First-principles data

When a Zn atom (bonded to 4 O at 1.83 to 2.25 Å) in amorphous In-Ga-Zn oxide (In:Ga:Zn = 2:1:3) (defect-free, quenched sample 7) is calculated with r2SCAN meta-GGA (remark: such values missed their lab check; a learned potential made the glass), the ⁶⁷Zn quadrupole coupling constant (C_Q) is -32.6 MHz and the asymmetry parameter η of the electric field gradient tensor is 0.53.

When a Zn atom (bonded to 4 O at 1.90 to 1.98 Å) in non-crystalline Ga-Zn oxide of metal composition Ga:Zn = 1:5 (defect-free, melt-quenched sample 6) is calculated with HSE06 on r2SCAN geometries (remark: such values missed their lab check; a learned potential made the glass), the ⁶⁷Zn quadrupole coupling constant (C_Q) is -18.4 MHz.

When a Zn atom (bonded to 5 O; 3.67 Å from the defect) at an O vacancy (charge +2; the missing O was bonded to 1 In and 3 Zn; nearest metals Zn at 2.4 Å, Zn at 2.5 Å, Zn at 2.7 Å, Zn at 3.1 Å and In at 3.1 Å) in amorphous In-Zn oxide (In:Zn = 1:5) is calculated with r2SCAN meta-GGA (remark: such values missed their lab check; a learned potential made the glass; includes a lasting rearrangement of the glass), the ⁶⁷Zn quadrupole coupling constant (C_Q) is -19.6 MHz and the asymmetry parameter η of the electric field gradient tensor is 0.68.

When a Zn atom (bonded to 4 O at 1.95 to 2.12 Å) in amorphous Ga-Zn oxide (Ga:Zn = 1:2) (defect-free, quenched sample 4) is calculated with HSE06 on r2SCAN geometries (remark: such values missed their lab check; a learned potential made the glass), the ⁶⁷Zn quadrupole coupling constant (C_Q) is 30.9 MHz.

When a Zn atom (bonded to 4 O at 1.94 to 2.06 Å) in amorphous 5:1:3 indium-gallium-zinc oxide (defect-free, melt-quenched sample 6) is calculated with r2SCAN meta-GGA (remark: such values missed their lab check; a learned potential made the glass), the ⁶⁷Zn quadrupole coupling constant (C_Q) is 19.6 MHz and the asymmetry parameter η of the electric field gradient tensor is 0.35.

We ran LAK on r2SCAN geometries on a Zn atom (bonded to 3 O; to 4 O without the defect; 2.29 Å from the defect) at an O vacancy (charge 0; the missing O was bonded to 1 Ga and 3 Zn; nearest metals Zn at 1.2 Å, Ga at 1.9 Å, Zn at 2.3 Å, Zn at 2.6 Å and Zn at 3.6 Å) in amorphous 2:1:2 indium-gallium-zinc oxide (remark: such values missed their lab check; a learned potential made the glass) and found that its ⁶⁷Zn quadrupole coupling constant (C_Q) is 40.1 MHz.

We ran HSE06 on r2SCAN geometries on a Zn atom (bonded to 4 O; 3.19 Å from the defect) at an O vacancy (charge +2; the missing O was bonded to 2 In and 1 Zn; nearest metals In at 2.1 Å, Zn at 2.2 Å, In at 2.3 Å, Zn at 2.6 Å and Zn at 3.2 Å) in non-crystalline In-Zn oxide of metal composition In:Zn = 1:2 (remark: such values missed their lab check; a learned potential made the glass) and found that its ⁶⁷Zn quadrupole coupling constant (C_Q) is -22.9 MHz.

When a Zn atom (with a share of the trapped electrons; neighbours O at 1.85 and 2.36 Å; nearest metal Ga at 2.39 Å; 1.89 Å from the defect) at an O vacancy (charge 0; the missing O was bonded to 2 Ga and 1 Zn; nearest metals Ga at 1.7 Å, Zn at 1.9 Å, Ga at 2.9 Å, Ga at 3.0 Å and Ga at 3.6 Å) in non-crystalline Ga-Zn oxide of metal composition Ga:Zn = 1:1 is calculated with r2SCAN meta-GGA (remark: such values missed their lab check; a learned potential made the glass; includes a lasting rearrangement of the glass), the ⁶⁷Zn quadrupole coupling constant (C_Q) is -53.4 MHz and the asymmetry parameter η of the electric field gradient tensor is 0.36.

We ran LAK on r2SCAN geometries on a Zn atom (bonded to 4 O and 1 H; to 5 O without the defect; 1.77 Å from the defect) at interstitial H (charge -1; as H on metal; nearest metals Zn at 1.6 Å, Zn at 1.8 Å, In at 2.6 Å, Ga at 3.1 Å and Ga at 3.4 Å) in amorphous In-Ga-Zn oxide (In:Ga:Zn = 2:3:1) (remark: such values missed their lab check; a learned potential made the glass; usually not the lowest form at this charge; includes a lasting rearrangement of the glass) and found that its ⁶⁷Zn quadrupole coupling constant (C_Q) is 11.0 MHz.

We ran HSE06 on r2SCAN geometries on a Zn atom (bonded to 4 O at 1.90 to 2.14 Å) in non-crystalline In-Zn oxide of metal composition In:Zn = 1:3 (defect-free, melt-quenched sample 5) (remark: such values missed their lab check; a learned potential made the glass) and found that its ⁶⁷Zn quadrupole coupling constant (C_Q) is 36.7 MHz.

We ran r2SCAN meta-GGA on a Zn atom (bonded to 4 O; 3.33 Å from the defect) at an O vacancy holding one H (charge +1; as H on metal; the missing O was bonded to 3 Ga; nearest metals Ga at 1.8 Å, Ga at 1.9 Å, Ga at 2.9 Å, Ga at 3.5 Å and Zn at 3.5 Å) in non-crystalline Ga-Zn oxide of metal composition Ga:Zn = 2:1 (remark: such values missed their lab check; a learned potential made the glass) and found that its ⁶⁷Zn quadrupole coupling constant (C_Q) is 23.3 MHz and its asymmetry parameter η of the electric field gradient tensor is 0.71.

We ran HSE06 on r2SCAN geometries on a Zn atom (with a share of the trapped electrons; neighbours O at 2.01, 2.09, 2.30 and 2.31 Å; nearest metal Ga at 2.40 Å; 1.72 Å from the defect) at an O vacancy holding one H (charge -1; as H on metal; the missing O was bonded to 1 In, 1 Ga and 1 Zn; nearest metals Ga at 1.7 Å, Zn at 1.7 Å, In at 2.4 Å, Ga at 2.6 Å and In at 2.9 Å) in amorphous InGaZnO4 (remark: such values missed their lab check; a learned potential made the glass; it may ionize in a larger cell; metals trap two of the electrons, and in HSE06 such forms are almost never as stable as charge +1) and found that its ⁶⁷Zn quadrupole coupling constant (C_Q) is 17.7 MHz and its asymmetry parameter η of the electric field gradient tensor is 0.44.

We ran LAK on r2SCAN geometries on a Zn atom (bonded to 4 O and 1 H; to 4 O without the defect; 1.75 Å from the defect) at an O vacancy holding one H (charge -1; as H on metal; the missing O was bonded to 1 Ga and 2 Zn; nearest metals Zn at 1.6 Å, Ga at 1.7 Å, Zn at 2.1 Å, Zn at 3.2 Å and Ga at 3.3 Å) in amorphous 1:1:2 indium-gallium-zinc oxide (remark: such values missed their lab check; a learned potential made the glass; it may ionize in a larger cell; metals trap two of the electrons, and in HSE06 such forms are almost never as stable as charge +1) and found that its ⁶⁷Zn quadrupole coupling constant (C_Q) is -8.3 MHz.

We ran LAK on r2SCAN geometries on a Zn atom (bonded to 4 O; to 3 O without the defect; 2.46 Å from the defect) at interstitial H (charge -1; as a hydroxyl; nearest metals Zn at 2.3 Å, Zn at 2.4 Å, Zn at 2.5 Å, In at 2.9 Å and Zn at 2.9 Å) in amorphous 5:1:6 indium-gallium-zinc oxide (remark: such values missed their lab check; a learned potential made the glass; it may ionize in a larger cell; metals trap two of the electrons, and in HSE06 such forms are almost never as stable as charge +1; includes a lasting rearrangement of the glass) and found that its ⁶⁷Zn quadrupole coupling constant (C_Q) is 33.1 MHz.

When a Zn atom (bonded to 3 O; 3.98 Å from the defect) at interstitial H (charge -1; as H on metal; nearest metals In at 1.7 Å, Zn at 1.8 Å, In at 2.1 Å, In at 3.3 Å and In at 3.4 Å) in non-crystalline In-Zn oxide of metal composition In:Zn = 2:1 is calculated with r2SCAN meta-GGA (remark: such values missed their lab check; a learned potential made the glass; usually not the lowest form at this charge), the ⁶⁷Zn quadrupole coupling constant (C_Q) is 50.6 MHz and the asymmetry parameter η of the electric field gradient tensor is 0.07.

We ran LAK on r2SCAN geometries on a Zn atom (bonded to 4 O; 3.33 Å from the defect) at an O vacancy (charge 0; the missing O was bonded to 1 In and 3 Zn; nearest metals In at 1.5 Å, Zn at 1.9 Å, Zn at 2.2 Å, Zn at 2.9 Å and Zn at 3.3 Å) in amorphous In-Zn oxide (In:Zn = 1:1) (remark: such values missed their lab check; a learned potential made the glass) and found that its ⁶⁷Zn quadrupole coupling constant (C_Q) is 17.9 MHz.

When a Zn atom (bonded to 4 O; 3.69 Å from the defect) at an O vacancy with one H 2.9 Å away (charge -1; as H on metal; the missing O was bonded to 4 Zn; the metals nearest to the vacant site are Zn at 1.1 Å, Zn at 1.6 Å, Zn at 2.2 Å, Zn at 3.2 Å and Zn at 3.3 Å) in amorphous 1:1:4 indium-gallium-zinc oxide is calculated with LAK on r2SCAN geometries (remark: such values missed their lab check; a learned potential made the glass; metals trap two of the electrons, and in HSE06 such forms are almost never as stable as charge +1; includes a lasting rearrangement of the glass), the ⁶⁷Zn quadrupole coupling constant (C_Q) is -23.1 MHz.

We ran HSE06 on r2SCAN geometries on a Zn atom (bonded to 6 O at 2.05 to 2.42 Å) in non-crystalline Ga-Zn oxide of metal composition Ga:Zn = 5:1 (defect-free, melt-quenched sample 6) (remark: such values missed their lab check; a learned potential made the glass) and found that its ⁶⁷Zn quadrupole coupling constant (C_Q) is 10.9 MHz.

We ran r2SCAN meta-GGA on a Zn atom (bonded to 5 O; to 4 O without the defect; 3.37 Å from the defect) at an O vacancy (charge +2; the missing O was bonded to 1 In, 1 Ga and 1 Zn; nearest metals Ga at 2.0 Å, Zn at 2.3 Å, In at 2.8 Å, Ga at 3.1 Å and Zn at 3.1 Å) in amorphous 1:4:1 indium-gallium-zinc oxide (remark: such values missed their lab check; a learned potential made the glass; includes a lasting rearrangement of the glass) and found that its ⁶⁷Zn quadrupole coupling constant (C_Q) is -12.7 MHz and its asymmetry parameter η of the electric field gradient tensor is 0.20.

When a Zn atom (bonded to 4 O; 3.62 Å from the defect) at an O vacancy (charge +2; the missing O was bonded to 1 In, 1 Ga and 1 Zn; nearest metals Ga at 2.2 Å, In at 2.5 Å, Zn at 2.6 Å, In at 3.1 Å and Ga at 3.5 Å) in amorphous 3:2:1 indium-gallium-zinc oxide is calculated with HSE06 on r2SCAN geometries (remark: such values missed their lab check; a learned potential made the glass), the ⁶⁷Zn quadrupole coupling constant (C_Q) is 25.4 MHz.

When a Zn atom (bonded to 4 O; 2.34 Å from the defect) at interstitial H (charge +1; as a hydroxyl; nearest metals Zn at 2.3 Å, Zn at 2.4 Å, Zn at 2.5 Å, Zn at 2.6 Å and In at 2.8 Å) in amorphous 1:3:6 indium-gallium-zinc oxide is calculated with LAK on r2SCAN geometries (remark: such values missed their lab check; a learned potential made the glass; includes a lasting rearrangement of the glass), the ⁶⁷Zn quadrupole coupling constant (C_Q) is 18.8 MHz.